Crystal & Symmetry & Functional & Remark & Result \\
\hline
KP2Pd2 & #12 & r2SCAN & - & volume 22 Å³/atom \\
Ga4NiPd3Sr2 & #115 & r2SCAN & - & electrons per atom (filled shells, Ni 3d) 8.9; band centre from the Fermi level (filled shells, Ni 3d) -1.62 eV; electrons per atom (filled shells, Pd 4d) 9.4; band centre from the Fermi level (filled shells, Pd 4d) -3.46 eV; electrons per atom (filled shells, Ga 4s) 1.3; band centre from the Fermi level (filled shells, Ga 4s) -6.43 eV \\
AsInTe2Y4 & #10 & r2SCAN+rVV10 & - & states at the Fermi level per eV per atom of its element (Te 5p) 0.063 \\
Br8LiTc2 & #1 & r2SCAN+rVV10 shifted to the HSE06 gap & - & calculated onset above band gap 0.00 eV; onset of direct absorption at 10 per μm 1.30 eV; direct absorption at 589 nm 1.9 per μm; efficiency of an ideal solar cell 0.5 μm thick by direct absorption 30.0 % \\
FeIr9Ru2 & #123 & r2SCAN & - & net moment 0.0 μB/atom \\
AlCsO8Se2 & #147 & r2SCAN shifted to the HSE06 gap & - & onset of direct absorption at 1 per μm 6.42 eV; calculated onset above band gap 0.54 eV; onset of direct absorption at 10 per μm 6.91 eV; direct absorption at 589 nm 0.00 per μm; efficiency of an ideal solar cell 0.5 μm thick by direct absorption 0.0 % \\
C10H12N2O2 & P21 & r2SCAN+rVV10 & - & mean electron mass 16.00 m_e \\
AgRbSe & #187 & r2SCAN+rVV10 shifted to the HSE06 gap & - & calculated onset above band gap 0.14 eV; onset of direct absorption at 10 per μm 2.12 eV; direct absorption at 589 nm 9.9 per μm; efficiency of an ideal solar cell 0.5 μm thick by direct absorption 27.8 % \\
Ag2BiCuF8 & #2 & r2SCAN & - & elastic constant (C45) -8.7 GPa; elastic constant (C46) -3.0 GPa; elastic constant (C56) -1.0 GPa \\
C13H14Br2Ti & #15 & r2SCAN+rVV10 & - & volume 10 Å³/atom \\
TlNbO3 & R-3 & r2SCAN+rVV10 & - & mean Bader basin volume (Tl) 28.1 Å³; mean Bader basin volume (Nb) 9.2 Å³; mean Bader basin volume (O) 14.9 Å³ \\
Ag3PTe4 & #31 & r2SCAN+rVV10 & - & bulk modulus 41 GPa \\
Ag4Au8Si & #25 & r2SCAN & - & interband ε2 (0.5 eV) 146; interband ε2 (0.75 eV) 79; interband ε2 (1 eV) 41; interband ε2 (1.25 eV) 29; interband ε2 (1.5 eV) 18; interband ε2 (2 eV) 6.8 \\
CeK2Sc2Se6 & #12 & r2SCAN+rVV10 shifted to the HSE06 gap & - & refractive index at long wavelengths 2.41; electronic permittivity 5.82; refractive index at 589 nm 2.74; birefringence at long wavelengths 0.304; birefringence at 589 nm 0.566; onset of direct absorption at 1 per μm 2.35 eV \\
BaNiSb2 & Fmm2 & r2SCAN+rVV10 & - & calculated band gap with spin-orbit coupling 0.00 eV \\
AgHfNTi2 & #123 & r2SCAN & - & elastic constant (C11) 278 GPa; elastic constant (C12) 153 GPa; elastic constant (C13) 82.5 GPa; elastic constant (C33) 350 GPa; elastic constant (C44) 80.1 GPa; elastic constant (C66) 61.8 GPa \\
BaIr2Zn2 & #139 & r2SCAN & - & energy of formation -0.3 eV/atom \\
ErI3 & C2/m & r2SCAN+rVV10 & 4f levels left out & calculated least direct gap 3.04 eV; calculated band gap with spin-orbit coupling 2.72 eV; calculated least direct gap with spin-orbit coupling 2.90 eV \\
BCu2FeO5 & #14 & r2SCAN+U & - & nearest neighbours (B–O) 1.37 Å; nearest neighbours (Cu–O) 1.93 Å; nearest neighbours (Fe–O) 2.01 Å \\
C5H4CoNO3P & #14 & r2SCAN+rVV10 & - & bulk over shear modulus 2.27; longitudinal sound speed 4.18 km/s; transverse sound speed 2.20 km/s; mean sound speed 2.46 km/s; Debye temperature 335 K; minimum lattice thermal conductivity 1.0 W/(m K) \\
N3Np2 & #206 & r2SCAN & - & electrons per atom (filled shells, Np 6d) 1.7; band centre from the Fermi level (filled shells, Np 6d) -3.69 eV; electrons per atom (filled shells, Np 5f) 3.8; band centre from the Fermi level (filled shells, Np 5f) -1.37 eV; electrons per atom (filled shells, N 2p) 3.7; band centre from the Fermi level (filled shells, N 2p) -3.22 eV \\
Mo2Nb3Ta4 & #2 & r2SCAN & - & resistivity times mean free path along worst axis 9.90 ×10⁻¹⁶ Ω m² \\
Ca2Ga3Pt4Ti & #115 & r2SCAN & - & volume 19 Å³/atom \\
ditungsten nitride & #194 & r2SCAN & - & colour CIELAB (L*) 74; colour CIELAB (a*) 1; colour CIELAB (b*) 5; colour CIELAB (C*) 5 \\